Calculated properties

Task: estimate the PBE result for Ge3 Se3 Sn2 Te2 (R3m, rhombohedral) (remark: without LO-TO splitting).
Answer: maximum zone-center phonon frequency (no LO-TO splitting) 180 cm⁻¹

Q: What does LDA give for tetragonal magnesium orthotitanate (-4.5% equibiaxial strain in (001), other strain components zero)?
A: The calculated electronic band gap is 3.5 eV.